## BiTeS (C2/m), ε_[010] = +1.2%, uniaxial
LDA results
strain energy per atom: 0.576 meV per atom
uniaxial stress (tension positive): 0.536 GPa

## CuGa2AsS2 (I-4m2), ε_[100] = +2%, uniaxial
PBEsol+D3(BJ) results
strain energy per atom: 2.413 meV per atom
uniaxial stress (tension positive): 2.006 GPa

## monoclinic Ga2Se3, (001) plane strained biaxially by +1.6%, remaining dimensions unchanged
LDA results
strain energy per atom: 3.499 meV per atom
mean in-plane stress σ∥ (positive = tensile): 1.391 GPa

## Cd3Zn2Te5 (R3m), ε_[11-20] = -1.5%, uniaxial
PET-OMat-S (machine-learned potential) results
strain energy per atom: 1.009 meV per atom
uniaxial stress (tension positive): -0.644 GPa

## 3R-MoS2, ε_biax = -2.4% in the (0001) plane
rev-vdW-DF2 results
strain energy per atom: 18.30 meV per atom
mean in-plane stress σ∥ (positive = tensile): -7.045 GPa

## SnPtS2Se2 (P-3m1), ε_biax = +1% in the (0001) plane
r²SCAN+rVV10 results
strain energy per atom: 2.155 meV per atom
mean in-plane stress σ∥ (positive = tensile): 1.524 GPa

## InCdGaF6 (P312), ε_biax = +2.4% in the (0001) plane
PBEsol results
strain energy per atom: 5.400 meV per atom
mean in-plane stress σ∥ (positive = tensile): 2.165 GPa

## YNbO4 (I41/amd), +4.5% shear strain between [100] and [001]
optB88-vdW results
strain energy per atom: 2.590 meV per atom
shear stress component: 1.223 GPa

## Cu2Al2SeSTe2 (C2), +3% strain along the [010] axis, no transverse cell relaxation
PBEsol results
strain energy per atom: 5.479 meV per atom
uniaxial stress (tension positive): 2.499 GPa

## IrAsTe (Pmn2_1), ε_biax = -1% in the (100) plane
optB86b-vdW results
strain energy per atom: 3.169 meV per atom
mean in-plane stress σ∥ (positive = tensile): -2.511 GPa

## Rb2Li2CaZnSe4 (C222), sheared by +2.25% between the [010] and [001] axes
r2SCAN results
strain energy per atom: 0.261 meV per atom
shear stress component: 0.134 GPa

## CdZnTe2 (Pmm2), +2% biaxial strain in the (001) plane
bond-order (force field) results
strain energy per atom: 4.158 meV per atom
mean in-plane stress σ∥ (positive = tensile): 1.077 GPa

## GaAl3N4 (Amm2), +2% uniaxial strain along [100]
PET-MAD-S 1.6+D3(BJ) (machine-learned potential) results
strain energy per atom: 4.162 meV per atom
uniaxial stress (tension positive): 6.216 GPa

## In5GaAs2Sb4 (C2), ε_biax = +4.5% in the (001) plane
r²SCAN+rVV10 results
strain energy per atom: 31.76 meV per atom
mean in-plane stress σ∥ (positive = tensile): 3.470 GPa

## Ta2O5 (Cmmm), sheared by +3% between the [001] and [100] axes
r²SCAN+D3(BJ) results
strain energy per atom: 2.597 meV per atom
shear stress component: 2.021 GPa

## K2CdSnS4 (C2), ε_[010] = +0.8%, uniaxial
PBEsol results
strain energy per atom: 0.045 meV per atom
uniaxial stress (tension positive): 0.065 GPa

## LaYCu2S4 (P-3m1), ε_biax = +1.5% in the (11-20) plane
WC results
strain energy per atom: 3.941 meV per atom
mean in-plane stress σ∥ (positive = tensile): 1.637 GPa

## ScGaAl2N4 (P3m1), ε_[0001] = -0.5%, uniaxial
PET-OMat-S (machine-learned potential) results
strain energy per atom: 0.243 meV per atom
uniaxial stress (tension positive): -1.250 GPa

## Cu2Ga2STe3 (C2), +5.4% shear strain between [100] and [010]
PBEsol results
strain energy per atom: 8.929 meV per atom
shear stress component: 2.171 GPa

## chalcopyrite CuGaTe2, +3% strain along the [110] axis, no transverse cell relaxation
PBEsol+D3(BJ) results
strain energy per atom: 7.253 meV per atom
uniaxial stress (tension positive): 2.975 GPa

## Sn2Pb2S2TeSe (Pm), +2.4% uniaxial strain along [100]
rVV10 results
strain energy per atom: 1.117 meV per atom
uniaxial stress (tension positive): 0.485 GPa

## wurtzite GaN (P6_3mc), ε_[1-100] = -1.2%, uniaxial
Stillinger-Weber (force field) results
strain energy per atom: 1.461 meV per atom
uniaxial stress (tension positive): -3.282 GPa

## Cu2TeBr6 (R-3), +2.4% uniaxial strain along [1-100], other dimensions held
optPBE-vdW results
strain energy per atom: 1.544 meV per atom
uniaxial stress (tension positive): 0.723 GPa

## CsRbPb2STe2 (Cm), sheared by +1.8% between the [001] and [010] axes
PBEsol results
strain energy per atom: 0.248 meV per atom
shear stress component: 0.106 GPa